With r2SCAN+U, we obtain for Ca1 Co1 O1 S1 in No. 186 a net magnetic moment μ of 0.00 μB/atom.

Calculations on Cd2Sn2As3N in C2 with r2SCAN+rVV10 yield a net magnetic moment μ of 0.00 μB/atom.

With r2SCAN+rVV10, we obtain for LiBaYO3 in Cmcm a net magnetic moment μ of 0.00 μB/atom.

With DFT (r2SCAN), we obtain for Hf3 N2 Ta1 in No. 11 a net magnetic moment μ of 0.00 μB/atom.

Calculations on In7 O28 Sb1 V8 in No. 5 with r2SCAN+U (remark: the magnetic order is undecided) yield a net magnetic moment μ of 0.00 μB/atom.

Calculations on Na1 Rh1 Se2 in No. 166 with r2SCAN+rVV10 yield a net magnetic moment μ of 0.00 μB/atom.

With DFT (r2SCAN), we obtain for Ga3 N5 Sr3 in No. 2 a net magnetic moment μ of 0.00 μB/atom.

Calculations on Ru3 Sc2 W1 in No. 65 with DFT (r2SCAN) yield a net magnetic moment μ of 0.00 μB/atom.